Simulation summary

We ran r2SCAN+rVV10 on the band of the O-H stretch of hydrogen-bonded OH bonded to Si (2 modes per cell) at the reacting site before the step Hf-O-H* + SiH(NMe2)3 → Hf-O-SiH(NMe2)2* + HNMe2 (earlier: HfCl4 binds at O-H and loses Cl as HCl, then H2O replaces the grafted group's Cl with OH, releasing HCl (three times)) on SiO2(101) (α-cristobalite, 4.9 single silanols/nm²) (supercell cross-section 1.6 nm²) (remark: not checked against measurements) and found that its absolute IR intensity A per cell (E-field perpendicular to the surface) is 440 km/mol.

When the band of the symmetric N-H stretch of NH2 bonded to Hf (one mode per cell) at the reacting site before the step N-Hf(NH2)(NMe2)2* + NH3 → N-Hf(NH2)2(NMe2)* + HNMe2 (earlier: Hf(NMe2)4 binds at N-H and loses NMe2 as HNMe2, then NH3 replaces the grafted group's NMe2 with NH2, releasing HNMe2) on (0001) surface of β-Si3N4 bearing 6.0 NH2 and 6.0 NH per square nanometer (supercell cross-section 1.5 nm²) is calculated with r2SCAN+rVV10 (remark: not checked against measurements), the absolute IR intensity A per cell (E-field perpendicular to the surface) is 1.3 km/mol.

When the band of the antisymmetric deformation of GeH3 bonded to Si (4 modes per cell) at the reacting site after the step Ge2H6(g) → GeH3* + GeH3* (at two neighbouring top atoms (bare Si and bare Si)) on otherwise H-covered Si(111) (1.2 nm² cell) is calculated with DFT (PBEsol) (remark: not checked against measurements; the product may have lower forms; rough, from few k-points), the in-plane infrared intensity I_x + I_y per cell is 240 km/mol.

When the band of the Hf-Cl stretch of Cl bonded to Hf (the lower in wavenumber of 2 such; one mode per cell) at the reacting site after the step O-HfCl3* + H2O → O-HfCl2(OH)* + HCl (earlier: HfCl4 binds at O-H and loses Cl as HCl) on HfO2 (amorphous, surface OH: 6.7 nm⁻²) (supercell cross-section 1.2 nm²) is calculated with r2SCAN+rVV10 (remark: not checked against measurements; one small patch, and a learned potential made the glass; the product may have lower forms; less sure, as it couples to atoms that were held), the absolute IR intensity A per cell (E-field perpendicular to the surface) is 4.4 km/mol.